Simulation summary

Crystal, Space group, Case, Method, Remark, Formation energy E_f [eV]
triclinic Sn2GeSSe5, P1, "Se_i^{0}, 36-atom cell, from the pure elements", PET-OMAD-S+D3(BJ) (machine-learned potential), -, 0.72
monoclinic TiMoAl6, C2/m, "Vac_Al^{0} (next to 8 Al, 2 Mo and 2 Ti), 24-atom cell, from the pure elements", r²SCAN, -, 1.92
Sn4S4SeTe3, R3m, "neutral S vacancy (site 1 of 2), 24-atom cell, from the pure elements", PET-MAD-S 1.6 (machine-learned potential), -, 1.42
cubic PbGe, F-43m, "Vac_Pb^{0}, 32-atom cell, Pb-rich", vdW-DF-cx, doubtful: it includes the strain energy of another functional's geometry, 1.47